formula  symmetry  theory  enthalpy of formation [eV per atom]
Sc3NiGa3Si2  P-62m  PBEsol  -0.74